Cu2InGaO4 (space group P-3m1) | r²SCAN | magnitude of CQ(In) 56.8 MHz | highest In NQR frequency 9.47 MHz | Vzz(Ga) 4.84 ×10²¹ V/m² | Ga quadrupolar asymmetry parameter ηQ 0.00 | magnitude of CQ(Ga) 20.0 MHz | highest Ga NQR frequency 10.0 MHz
ScTiNi2H6 (space group Amm2) | r²SCAN | magnitude of CQ(Ti) 8.35 MHz | highest Ti NQR frequency 1.74 MHz
MnPaTiO6 (space group C2/c) | r2SCAN+U | magnitude of CQ(Ti) 33.0 MHz | highest Ti NQR frequency 6.97 MHz
CaLaPt2Si2 (space group P-3m1) | r²SCAN | magnitude of CQ(La) 49.3 MHz | highest La NQR frequency 10.6 MHz | Vzz(Si) 2.46 ×10²¹ V/m² | Si quadrupolar asymmetry parameter ηQ 0.00
SrNiAuSn2 (space group P4/nmm) | r²SCAN | magnitude of CQ(Ni) 7.51 MHz | highest Ni NQR frequency 3.75 MHz
Rb4La3SbS8 (space group R-3m) | r2SCAN+rVV10 | magnitude of CQ(Sb) 34.4 MHz | highest Sb NQR frequency 10.3 MHz
Cs2Zn3ScF12 (space group R-3m) | r²SCAN | magnitude of CQ(Zn) 10.7 MHz | highest Zn NQR frequency 3.20 MHz | Vzz(Sc) 1.11 ×10²¹ V/m² | Sc quadrupolar asymmetry parameter ηQ 0.00 | magnitude of CQ(Sc) 5.88 MHz | highest Sc NQR frequency 1.26 MHz
C14H15IO4S (space group P-1) | r2SCAN+rVV10 | magnitude of CQ(I) 1781 MHz | highest I NQR frequency 534 MHz
MnBPO (space group Pmc21) | r²SCAN | magnitude of CQ(O) 5.63 MHz | highest O NQR frequency 1.51 MHz
LaGaSe2 (space group Pm) | r2SCAN+rVV10 | magnitude of CQ(Ga) 38.1 MHz | highest Ga NQR frequency 19.2 MHz
CaAuInAl (space group C2/m) | r²SCAN | magnitude of CQ(In) 116 MHz | highest In NQR frequency 18.4 MHz | Vzz(Al) 1.12 ×10²¹ V/m² | Al quadrupolar asymmetry parameter ηQ 0.08 | magnitude of CQ(Al) 3.96 MHz | highest Al NQR frequency 1.19 MHz
LaMnNi4 (space group Cmmm) | r²SCAN | magnitude of CQ(Mn) 57.8 MHz | highest Mn NQR frequency 15.4 MHz
LuGa2 (space group Imma) | r²SCAN | magnitude of CQ(Ga) 19.6 MHz | highest Ga NQR frequency 9.80 MHz
CaMnGa4 (space group Pmma) | r²SCAN | magnitude of CQ(Mn) 14.1 MHz | highest Mn NQR frequency 3.85 MHz
C4H12Cl3CuN2 (space group C2/c) | r2SCAN+rVV10 | magnitude of CQ(Cu) 68.4 MHz | highest Cu NQR frequency 34.3 MHz
LuIn2Sn (space group P4/mmm) | r²SCAN | magnitude of CQ(In) 161 MHz | highest In NQR frequency 26.2 MHz | Vzz(Sn) 21.1 ×10²¹ V/m² | Sn quadrupolar asymmetry parameter ηQ 0.00
hexagonal MnPtGa (space group P63/mmc) | r²SCAN | magnitude of CQ(Ga) 41.2 MHz | highest Ga NQR frequency 20.6 MHz
CaO2 (space group Immm) | r²SCAN | magnitude of CQ(O) 18.7 MHz | highest O NQR frequency 5.61 MHz
TiMnB (space group P-62m) | r²SCAN | magnitude of CQ(Mn) 22.6 MHz | highest Mn NQR frequency 6.37 MHz
KNa2BiCl6 (space group R3) | r2SCAN+rVV10 | magnitude of CQ(Bi) 26.0 MHz | highest Bi NQR frequency 4.33 MHz
MnPdTe3 (space group Pm) | r2SCAN+rVV10 | magnitude of CQ(Pd) 38.0 MHz | highest Pd NQR frequency 11.1 MHz
Cs2KCdF5 (space group Immm) | r²SCAN | magnitude of CQ(K) 2.31 MHz | highest K NQR frequency 1.26 MHz | Vzz(Cd) 0.43 ×10²¹ V/m² | Cd quadrupolar asymmetry parameter ηQ 0.17
RbInGa2I8 (space group P-3) | r2SCAN+rVV10 | magnitude of CQ(In) 37.4 MHz | highest In NQR frequency 6.23 MHz | Vzz(Ga) -0.70 ×10²¹ V/m² | Ga quadrupolar asymmetry parameter ηQ 0.00 | magnitude of CQ(Ga) 2.88 MHz | highest Ga NQR frequency 1.44 MHz
Co2TaTe6 (space group C2/m) | r2SCAN+rVV10 | magnitude of CQ(Ta) 1606 MHz | highest Ta NQR frequency 344 MHz